Computed values

[Ag(C3H4N2)(OH)](aq), linear, singlet, ligand bound by 1 ring N, protonated at ring N; ligand, in any protonation state: pyrazole / B3LYP-D4/C-PCM with no outer waters / bond distance d(N–H) for the H with the most positive atomic charge 1.018 Å / zero-point energy 222.2 kJ/mol / CN_Ag 2
CH4N2O in aqueous solution, singlet; ligand, in any protonation state: urea / B3LYP-D4/C-PCM with no outer waters / bond distance d(N–H) for the H with the most positive atomic charge 1.014 Å / zero-point energy 162.2 kJ/mol
aqueous [In(NH3)6]³⁺ ion, octahedral, singlet / B3LYP-D4/C-PCM with no outer waters / bond distance d(N–H) for the H with the most positive atomic charge 1.025 Å / zero-point energy 601.6 kJ/mol / harmonic vibrational frequency for symmetric stretching of the bonds to indium 403 1/cm / CN_In 6
aqueous C10H14N2O8²⁻ ion, singlet, protonated at amine N ×2; ligand, in any protonation state: ethylenediaminetetraacetate / B3LYP-D4/C-PCM with no outer waters / bond distance d(N–H) for the H with the most positive atomic charge 1.050 Å / zero-point energy 687.1 kJ/mol
aqueous C4H5NO4²⁻ ion, singlet; ligand, in any protonation state: L-aspartate / B3LYP-D4/C-PCM with no outer waters / bond distance d(N–H) for the H with the most positive atomic charge 1.021 Å / zero-point energy 254.8 kJ/mol
aqueous species Fe(NH3)6²⁺, octahedral, quintet / B3LYP-D4/C-PCM with no outer waters / bond distance d(N–H) for the H with the most positive atomic charge 1.023 Å / zero-point energy 591.0 kJ/mol / harmonic vibrational frequency for symmetric stretching of the bonds to iron 331 1/cm / CN_Fe 6
aqueous [Cu(CH2N5)2]⁻ ion, linear, singlet, ligand bound by 2 ring N; ligand, in any protonation state: 5-aminotetrazolate / B3LYP-D4/C-PCM with no outer waters / bond distance d(N–H) for the H with the most positive atomic charge 1.017 Å / zero-point energy 277.6 kJ/mol / CN_Cu 2
C2H8N2 in aqueous solution, singlet; ligand, in any protonation state: ethylenediamine / B3LYP-D4/C-PCM with no outer waters / bond distance d(N–H) for the H with the most positive atomic charge 1.022 Å / zero-point energy 288.7 kJ/mol
C2H4NO2⁻(aq), singlet, protonated at amide N; ligand, in any protonation state: acetohydroxamate / B3LYP-D4/C-PCM with no outer waters / bond distance d(N–H) for the H with the most positive atomic charge 1.021 Å / zero-point energy 171.4 kJ/mol